Calculated properties

At the r2SCAN+D3(BJ) level, CuAgAl2C2O2Cl8 [P1, #1] (+0.75% uniaxial strain along [010]) shows an energy relative to the unstrained cell of 0.118 meV/atom and a uniaxial stress, positive in tension of 0.212 GPa.
At the PBEsol level, AgGa2Zn5 [I4/mmm, #139] shows a formation energy of 0.0 eV per atom.
According to PBEsol, SrHfAu2 [P4/mmm, #123] (on the lattice of SrHfPd2) (remark: without LO-TO splitting) has a highest zone-center phonon of 155 cm⁻¹.
At the PBEsol level, Cs2LaBiS4 [P2/m, #10] (on the lattice of Cs2LaBiSe4) (remark: without LO-TO splitting) shows a highest zone-center phonon of 228 cm⁻¹.
According to r2SCAN, Cs2SeF2Cl4 [I4/mmm, #139] (+1.5% uniaxial strain along [110]) (remark: without LO-TO splitting) has a highest zone-center phonon of 451 cm⁻¹.
According to BEEF-vdW, Mn3CoSn8 [P422] (remark: doubtful) has a formation energy of 0.0 eV per atom.
At the r2SCAN level, Ti10CdIn [C2/m] (-1% uniaxial strain along [100]) shows a longest distance from Cd to its first shell of neighbours of 2.976 Å and a mean transverse strain of 0.407 %.
According to r2SCAN, ScHfAg [P21/m] has a volume of 21 Å³ per atom.
At the r2SCAN+D3(BJ) level, ordered In0.375Ga0.625As [P3m1, #156] shows a formation energy of -0.4 eV per atom.
At the PBEsol level, ordered Mg0.5Zn0.5Zr0.5Ti0.5N2 [P2/m, #10] (remark: doubtful) shows a mean electronic relative permittivity of 11.14 and a long-wavelength refractive index (mean over directions) of 3.338.
According to PBEsol, TiV2RuN2 [Imm2] (remark: doubtful) has an electron-phonon coupling constant λ of 0.341 and an electrons' mean free path at 300 K of 3.037 nm.
According to PBEsol, MgZrSe2 [P6_3/mmc, #194] has a calculated smallest direct gap of 0.878 eV.
At the r2SCAN level, Ta2MoLi [P4/mmm, #123] (on the lattice of Ta2MoZn) shows a resistivity from phonons at 300 K (in the basal plane) of 25.07 μΩ cm, a resistivity from phonons at 300 K (along c) of 31.15 μΩ cm, an electron-phonon coupling constant λ of 0.767 and an electrons' mean free path at 300 K of 4.067 nm.
According to r2SCAN, LaAg2InO4 [P-3m1, #164] has a lowest optical phonon at the zone centre (negative if imaginary) of 23.32 cm⁻¹.
According to HSE06, Li2MgCdBiSb [Pmm2] has a formation energy of -0.5 eV per atom.
According to PBEsol, GaSiO3 [P-31m, #162] has a formation energy of -2.4 eV per atom.
At the PET-MAD-S 1.6 (machine-learned potential) level, Sc3Ti3Ru2Al4 [I4/mmm, #139] shows a volume of 17 Å³ per atom.
At the HSE06 level, ordered AlP0.5Sb0.5 [R3m, #160] shows a calculated smallest direct gap of 1.228 eV.
According to PBEsol, VCo3Al2 [P4/mmm, #123] has a density of states within about 0.2 eV of the Fermi level of 0.731 states/eV per atom, a spin polarisation near the Fermi level of 65.14 % and a largest spin moment on one atom of 0.697 μB.
According to r2SCAN, RbSbCl3F [P1, #1] has a formation energy of -1.8 eV per atom.
According to HSE06, BaSr2Y [P4/mmm, #123] has a volume of 51 Å³ per atom.
At the LDA level, NiAl3 [C2/m, #12] shows a volume of 13 Å³ per atom.
At the PET-MAD-S 1.6 (machine-learned potential) level, Ag2CdSnS3Se [Cm, #8] shows a formation energy of -0.5 eV per atom.
According to rVV10, Bi3SbSe2Te4 [R3m] (remark: doubtful: the gap is so narrow that the bands may be inverted) has an electron effective mass of 0.10 electron masses.
At the r2SCAN+rVV10 level, TiNbC2 [Pmm2, #25] shows a volume of 11 Å³ per atom.
At the MS2 level, NaSrLaBr6 [P3, #143] (remark: doubtful: it includes the strain energy of another functional's geometry) shows a formation energy of -2.2 eV per atom.
According to SCAN+rVV10, YTi2N3 [P-3m1, #164] has a formation energy of -2.0 eV per atom.
At the PBEsol level, Ni5PtCo2 [I4/mmm, #139] shows an energy of mixing from Ni3Co and Pt3Co in the Pm-3m structure of -8.313 meV/atom, a Poisson's ratio (Hill average) of 0.291, a longitudinal speed of sound in a polycrystal of 5.843 km/s, a transverse speed of sound in a polycrystal of 3.173 km/s and an elastic Debye temperature of 472.4 K.
At the HSE06 level, In2Al3N4Sb [R3m, #160] shows a volume of 15 Å³ per atom.
At the PBEsol level, TiCu2Ga [P4/mmm, #123] shows a volume of 13 Å³ per atom.
At the PBEsol level, Sb3AsNb4O16 [P1, #1] shows a calculated band gap of 2.2 eV.
According to r2SCAN, Hg2SnSiP4 [I-4] has a volume of 23 Å³ per atom.